DFT results

r²SCAN+U shifted to the HSE06 gap predicts that FeCoMgO₄ (P4₁22) has an ordinary refractive index at 589 nm of 2.27 and a n (E ∥ c, λ = 589 nm) of 2.24.